Computed values

cubic TiN [Fm-3m], ledge along [011] on the (100)-oriented surface, unreconstructed, one layer high, from the vicinal (5 -1 1) surface with terraces 7.4 Å wide, second lowest-energy edge termination in PBEsol at midway chemical potentials, whose least coordinated atom is Ti with 3 neighbours, with 0.5 fewer N atoms per period than the crystal and its terraces would have | LDA on rescaled PBEsol geometries (remark: such dipoles came out smaller than the few measured ones) | step dipole moment per period (positive if it lowers the work function): -0.133 D
the reaction CCHCHCHO* + O* → CCHCCHO* + OH* on Mo(321) | rev-vdW-DF2 (remark: not checked against measurements) | reaction energy (each species adsorbed separately): 0.33 eV